DFT results

We ran DD-r²SCAN on the Ga$_{\mathrm{Si}}$–Ni$_{\mathrm{i}}$ center in c-Si (energetically preferred configuration in each charge state) and found that its transition level above valence band (0/-1) is 0.56 eV, its pressure coefficient of the transition level's height above the valence band (0/-1) is -18 meV/GPa and its pressure coefficient of the transition level's depth below the conduction band (0/-1) is 1 meV/GPa. When an ordered monolayer of the alcohol C12H26O (R-OH → RO* + ½ H2, R = dodecyl) on clean iridium (111) surface (grafting density 3.93 molecules/nm², 1 per simulation cell) is calculated with optB88-vdW on rev-vdW-DF2 geometries (remark: not checked against measurements; a thicker slab probably binds a little more strongly), the reaction energy per molecule (from the uncoated surface and the gas, negative if favourable) is -1.43 eV.